## rhombohedral Bi2Te3 [R-3m], Cd_Bi center
HSE06 results
minimum Cd–Te interatomic distance in charge state -1: 2.93 Å
Cd dopant offset from the lattice site at q = -1: 0.21 Å